Calculated properties

When the gas-phase dissociative ionization e⁻ + S(OEt)2 → S(OEt)⁺ + OEt + 2 e⁻ is calculated with ωB97M-V//ωB97X-D3(BJ) (remark: not checked against measurements; a structure keeps a stray imaginary mode), the thermodynamic energy threshold E_thr at 0 K is 11.34 eV.
When a substitutional carbon impurity at the aluminum site paired with a substitutional magnesium impurity at the aluminum site in alpha-Al2O3 [R-3c] (charge -1, spin 1/2, about C1 symmetry, nucleus: O with 1 C at 1.40 Å and 3 Al at 1.93 to 2.23 Å, 1.4 Å from the atom with the most spin) is calculated with PBEsol on HSE06 geometries, the isotropic hyperfine interaction with the oxygen-17 nucleus is -33.2 MHz, the uniaxial hyperfine constant b of the oxygen-17 nucleus (A∥ = a + 2b) is -11.9 MHz, the ¹⁷O quadrupole coupling constant is -8.87 MHz and the integrated spin magnetization in the atom's Voronoi volume is 0.068 electrons.
When polar orthorhombic (Pca21) Hf0.5Zr0.5O2 with Y on 6.25% of the cation sites and Ta on 6.25% of the cation sites (clamped to the polar phase's (001) plane at -2% biaxial strain, in its own lowest orientation, one quasi-random Hf14Zr14Y2Ta2O64 cell) is calculated with r2SCAN+rVV10 (remark: not checked against measurements), the shortest cell edge in the pseudocubic setting is 4.949 angstrom, the intermediate pseudocubic lattice parameter is 5.150 angstrom and the longest pseudocubic axis is 5.274 angstrom.
We ran HSE06 (relaxed in HSE06) on F on O's site in amorphous In-Ga-Zn oxide (In:Ga:Zn = 1:4:1) (remark: a learned potential made the glass; not checked against measurements; a lower hop is often missed; one hop doesn't show how mobile it is) and found that its σ_site of the lowest single-jump barrier for F migration, charge +1 is 0.60 eV.
When a substitutional indium impurity at the gallium site paired with lithium at an interstitial site in beta-Ga2O3 [C2/m] (charge +1, on the Ga site with 6 O at 1.94 to 2.07 Å, atom: Li with 4 O at 1.74 to 2.28 Å and 3 Ga at 2.33 to 2.56 Å, part of the defect) is calculated with r2SCAN ΔSCF (remark: such values missed their lab check, which had only other elements), the Li 1s XPS chemical shift vs. Li on the Ga site (q = -2) is 2.04 eV, the initial-state Li 1s binding-energy shift with respect to the Li_Ga defect with charge -2 is 2.51 eV and the Li 1s XPS shift due to final-state effects (referenced to lithium substituting for gallium in the -2 charge state) is -0.47 eV.
When oxygen vacancy with incorporated sulfur near the interface between amorphous Al2O3 and the amorphous InGaZnO4 beneath it (0.4 Å into the amorphous Al2O3 from interface 2) is calculated with HSE06 (remark: one site in one model; includes a wider rearrangement of the stack; a lower state of another sort isn't counted; an unsure charge correction; a lower structure may be missing; not checked against measurements), the binding energy of S relative to a free S atom (positive if bound), Fermi level at the CBM of amorphous InGaZnO4 is 2.65 eV.
We ran HISS on a substitutional titanium impurity at the hafnium site in ordered Hf0.5Zr0.5O2 [Pc] (net spin 2 μB at charge +2 and 1 μB at charge +1) (remark: the same atoms are lower as another defect) and found that its mass-weighted lattice relaxation ΔQ between the +2 and +1 charge states is 2.96 amu^½ Å and its maximum displacement of any atom between the q = +2 and q = +1 geometries is 0.21 angstrom.
We ran PBE0-D3(BJ)//ωB97X-D3(BJ) on the metathesis reaction ScBr3 + SiH(CH3)3 → ScHBr2 + SiBr(CH3)3 in the gas phase (remark: not checked against measurements) and found that its molar reaction enthalpy ΔrH at T = 298 K is 111.3 kJ/mol.
When a substitutional zinc impurity at the tantalum site in Ta5N6 [P6_3/mcm] (the lowest of the inequivalent sites) is calculated with optB86b-vdW on r2SCAN geometries (remark: not checked against measurements), the heat of solution of zinc (references: bulk Zn and bulk Ta) is 1.58 eV.
We ran PBEsol on rescaled r2SCAN geometries on an excess hydrogen atom in a-Ru70Ta30 (mean over cells, most stable site half filled in equilibrium with ideal H2 gas) (remark: the same calculation in r2SCAN missed its lab check on diffusion barriers; a learned potential made the glass) and found that its log10 gas pressure (bar, 25 °C) is -7.6, its log10 gas pressure (bar, 100 °C) is -4.8 and its log10 gas pressure (bar, 400 °C) is 0.3.
We ran HSE06 on a substitutional aluminum impurity at the boron site paired with a nitrogen vacancy defect in h-BN [P6_3/mmc] (at the measured lattice, charge 0, spin 1/2, about C2 symmetry, nucleus: Al with 2 N at 1.79 Å, part of the defect, 2.19 Å from the atom with the most spin) and found that its e²qQ/h of ²⁷Al is 33.8 MHz, its asymmetry of the EFG tensor is 0.17, its integrated spin magnetization in the atom's Voronoi volume is 0.121 electrons, its spin-up minus spin-down s occupation in the atom's PAW sphere is -0.011 electrons, its p contribution to the site's PAW-sphere spin magnetisation is 0.035 electrons and its integrated d spin density inside the atomic PAW sphere is 0.031 electrons.
When an In atom (bonded to 6 O; 3.51 Å from the defect) at an O vacancy holding two H (charge 0; as two H on metals; the missing O was bonded to 2 Ga and 1 Zn; nearest metals Ga at 1.6 Å, Ga at 2.1 Å, Zn at 2.1 Å, Ga at 3.2 Å and In at 3.5 Å) in amorphous oxide with a metal composition of In:Ga:Zn = 10:1:1 is calculated with r²SCAN (remark: not checked against measurements; a learned potential made the glass; includes a lasting rearrangement of the glass; with the core hole its sign may differ), the In 1s XPS binding energy shift (initial-state approximation) referenced to the mean of all In sites in the defect-free film is 0.19 eV and the ΔEB(In 1s, initial state) with respect to the same site in the defect-free cell is 0.50 eV.
When an O atom (bonded to C and Ti; one of 2 alike) of intact adsorbed Ti(OMe)4 on clean Cu(111) (coverage 1.14 per nm²) is calculated with r2SCAN+rVV10, the bonded O–C distance is 1.41 angstrom, the bonded O–Ti distance is 1.81 angstrom and the height z (z = 0 at the top heavy atom of the adsorbate-free surface) is 4.5 angstrom.
We ran RPBE//r2SCAN+rVV10 on the reaction (O)2BCl* + H2O → (O)2B(OH)* + HCl (co-reactant's ligand exchange; following O-H* + BCl3 → O-BCl2* + HCl and then O-H* + O-BCl2* → (O)2BCl* + HCl; the grafted B is bonded to two O of the surface) on a-SiO2 at a surface coverage of 4.1 OH/nm² (1.45 nm² cell) (remark: not checked against measurements; one patch of a glass that a learned potential made) and found that its E_ads before reaction (negative = bound) is 0.37 eV, its overall reaction energy ΔE (isolated reactants → isolated products) is -0.26 eV, its final-state energy with the by-product desorbed, referenced to the isolated reactants (best site found) is -0.61 eV, its reaction energy ΔE from non-interacting reactants to adsorbed products, desorption not included is -0.24 eV and its energy required to desorb the gaseous product is -0.02 eV.
When W(CO)6 adsorbed on Si(111), with one CH3 on each top Si atom (coverage 0.87 per nm², intact) is calculated with HSE06-D3//r2SCAN+rVV10 (remark: not checked against measurements), the E_ads (negative for stable adsorption) is -0.38 eV.
When a substitutional nitrogen impurity at the oxygen site paired with an indium vacancy defect in bixbyite In2O3 (charge +1, spin 1/2, on the In site with 6 O at a mean 2.19 Å, about C1 symmetry, nucleus: In with 6 O at 2.12 to 2.30 Å, 3.04 Å from the atom with the most spin) is calculated with r2SCAN on HSE06 geometries (remark: this charge is never the stable one; the isotropic part lacks core polarization), the ¹¹⁵In isotropic hyperfine constant is 156 MHz and the ¹¹⁵In dipolar hyperfine coupling T (A∥ = A_iso + 2T) is 5.88 MHz.
When an O atom (bonded to 3 In and 1 Ga; 3.23 Å from the defect) at an O vacancy holding one H (charge +1; as H on metal; the missing O was bonded to 4 In; nearest metals In at 2.2 Å, In at 2.3 Å, In at 2.3 Å, In at 2.4 Å and In at 3.6 Å) in amorphous In-Ga-O with In:Ga = 3:1 is calculated with LAK on r2SCAN geometries (remark: such values missed their lab check; a learned potential made the glass), the C_Q (e²qQ/h) of ¹⁷O is -1.74 MHz.
We ran r2SCAN+rVV10 on an Ag(001) top electrode / P4mm BaTiO3(001) / SrO-terminated SrRuO3(001) bottom electrode stack under short-circuit conditions (17 cation planes thick, ending in TiO2, cubic perovskite SrRuO3 and fcc Ag strained to fit the film, abrupt single-domain model, polarized away from the top interface, reached by spontaneous reversal from the opposite polarity, planes counted from the interface that the polarization points away from) (remark: not checked against measurements) and found that its average cation charge from Bader analysis in cation layer 13 is 2.29 e, its average cation charge from Bader analysis in cation layer 14 is 1.56 e, its average cation charge from Bader analysis in cation layer 15 is 2.29 e, its average cation charge from Bader analysis in cation layer 16 is 1.56 e and its average cation charge from Bader analysis in cation layer 17 is 2.27 e.
We ran r2SCAN+rVV10 on rev-vdW-DF2 geometries on an ordered monolayer of the amine C12H27N (R-NH2 → RNH2*, R = dodecyl) on bare rutile TiO2(110) (remark: not checked against measurements; sensitive to the slab's thickness; a small difference, which magnifies errors; at one density or more, not every molecule is bonded to the surface) and found that its differential reaction energy per molecule from 3.49 to 5.23 molecules/nm² (negative = favorable) is -1.4 eV.
When an In atom (bonded to 6 O at 2.09 to 2.21 Å; 3.2 Å from the defect's centre; 2.2 Å into the amorphous In2O3 from the interface) at an In vacancy with added 3 H (charge +2; 3.5 Å into the amorphous In2O3 from the interface) in a stack of a-HfO2-coated a-In2O3 is calculated with HSE06 ΔSCF (remark: atoms' shifts narrowly missed their lab check; one small model of the interface; includes a wider rearrangement of the stack), the defect-induced shift in the In 3d binding energy of the same atom is 0.40 eV.
When a substitutional fluorine impurity at the oxygen site paired with an oxygen vacancy defect in zircon-type ZrSiO4 (charge 0, spin 1/2, about Cs symmetry, nucleus: Zr with 6 O at 2.11 to 2.27 Å and 1 F at 2.28 Å, 3.07 Å from the atom with the most spin) is calculated with HSE06 (remark: hardly checked against measurements for such a metal; this charge is never the stable one; the orbital term is left out, and may be large; the isotropic part lacks core polarization), the ⁹¹Zr anisotropic hyperfine coupling constant b (A∥ = a + 2b) is -11.9 MHz.
When the CoSi2(110) surface reaction SiI3N(C(CH3)(NCH(CH3)2))(CH(CH3)2) → iPr-amd + SiI3 (Co/Si termination, all species adsorbed) (iPr-amd: N,N'-diisopropylacetamidinate) is calculated with harmonic transition-state theory on optB88-vdW//rev-vdW-DF2 (remark: the same calculation in rev-vdW-DF2 missed its lab check on barriers), the base-10 logarithm of the per-site reverse rate constant in s⁻¹ at 300 °C and unit coverages is -14.7 and the base-10 logarithm of the reactive sticking coefficient at 300 °C is -8.0.
When a surface O atom (bonded to H and 2 Mg, and to Mo of the adsorbate; donating 2 H bonds to O; 0.5 Å above the adsorbate-free surface's top heavy atom) beside intact adsorbed MoO2Cl2 on hydroxylated MgO(111), with 13.1 bridging OH per nm² (coverage 1.09 per nm²) is calculated with r2SCAN on r2SCAN+rVV10 geometries (remark: a bond of the surface opens), the Bader effective charge of oxygen in the ground state is -1.36 e and the final-state Bader charge of O, including the core-hole charge is -0.89 e.
We ran rev-vdW-DF2 on the reaction CoCl2* + H* → CoCl* + HCl* on Al/Co-terminated CoAl(110) precovered with 6.6 H per nm² (0.91 nm² cell) (remark: this method puts whole depositions too far uphill) and found that its ΔrE for separately adsorbed species is 1.15 eV.